Calculated properties

TaN [P-62m, No. 189], vacancy-mediated migration of Zn, Ta-site substitutional–vacancy pair, vacancy also on the Ta site / optB86b-vdW on r²SCAN geometries (remark: not checked against measurements; may not be converged with the cell's size) / solute-vacancy binding energy (positive if they attract): -0.23 eV
fluorinated monoclinic HfO2(001), with 7.6 bridging F per nm², surface Hf atom (bonded to 4 O, 2 F and H; 1.1 Å below the adsorbate-free surface's top heavy atom) beside intact adsorbed SiH4, coverage 0.95 per nm² / r²SCAN ΔSCF on r²SCAN+rVV10 geometries (remark: its lab check passed, but had no case like this; one of several forms of this termination; the surface is metastable, as it has a lower form; its calibration, in a metal, may not carry over; less sure for a transition metal in a compound) / core-level Hf 4f7/2 binding energy (from the vacuum level of the adsorbate-free surface, calibrated to one measured line): 22.70 eV
NbAs [I4_1md, No. 109], free-standing (112) nanofilm (thickness 1.13 nm), thickness: 10 atomic layers, non-equivalent faces, top termination: Nb, top-side adsorbate: N (ordered, 3.2 atoms/nm²), T = 300 K, J ∥ [11-1] / DFT-r2SCAN (remark: not checked against measurements; magnetic here, unlike the bulk, perhaps spuriously; functionals differ widely on its moments; very sensitive to the Fermi level) / ballistic conductance per width: 1.24 G₀/nm / ballistic conductance per cross-sectional area: 0.0848 ×10¹⁵ S/m² / ratio to the bulk's ballistic conductance per area: 2.85 / ratio to the bulk's conductivity (at the same constant relaxation time): 1.37 / share of the ballistic conductance in the majority spin channel: 81 % / ratio to the clean film's ballistic conductance (along the same crystal direction): 1.17
gaseous MoMe3, name: trimethylmolybdenum / binary-encounter-Bethe (BEB) theory on G0W0 levels//ωB97X-D3(BJ) (remark: not checked against measurements) / peak total electron-impact ionization cross section: 17.2 Å² / electron energy at the peak of the ionization cross section: 67 eV